DFT results

C2PtTi3 in No. 194 by DFT-PBEsol => bulk modulus 226 GPa
GeInSe3 in No. 162, neutral selenium vacancy defect (Vac_Se) by r2SCAN+rVV10 => change of the net moment by a vacancy 0.00 μB
scheelite-type CaF4Zn by r2SCAN+rVV10 => density 4.03 g/cm³, energy above competing phases 14 meV/atom, cohesive energy 4.68 eV/atom
calcite CCaO3 in No. 167 by DFT-r2SCAN => calculated least direct gap 5.91 eV
Hf6PdAu in Pm-3 by DFT-r2SCAN => volume 19.9 Å³ per atom
KN4ScTaZr in No. 160 by DFT-r2SCAN => mean surface energy of the equilibrium shape 0.87 J/m², share of the equilibrium shape on its main form of face 66 %, flatness of the equilibrium shape 1.76, elongation of the equilibrium shape 1, sphericity of the equilibrium shape 0.80, formation energy of a 5 nm particle -1.411 eV per atom
Zr2CoRu in Fm-3m, (111) surface by DFT-r2SCAN => surface energy 2.18 J/m²
(110)-oriented BO3Sc surface in No. 15 by DFT-r2SCAN => surface energy 1.00 J/m²
Cs4La3Se8Y in No. 166 by DFT-r2SCAN => magnetic moment 0.00 μB per atom
CsPaAsP in R-3m by DFT-r2SCAN => bulk modulus 44 GPa
Cs2Pd9Pt6Te30 in No. 162 by DFT-r2SCAN => volume 27.2 Å³ per atom
(10-14)-oriented CaHfN2 surface in No. 166 by DFT-r2SCAN => ionization energy 3.40 eV
La2LuGa4AlO12 in Ibca by DFT-r2SCAN => density 6.53 g/cm³, energy above competing phases 30 meV/atom, cohesive energy 5.96 eV/atom
Ga5GePt3 in No. 156 by DFT-r2SCAN => shear modulus 20 GPa, Young's modulus 58 GPa
Cu3Cr2IrO6 in C2/m by DFT-r2SCAN (remark: the magnetic order is undecided) => largest atomic moment 2.44 μB, magnetisation 0.00 T, lead of parallel spins over the best other order 0.0 meV per magnetic atom
O3RhTb in No. 11 by r2SCAN+rVV10 => formation energy -2.50 eV per atom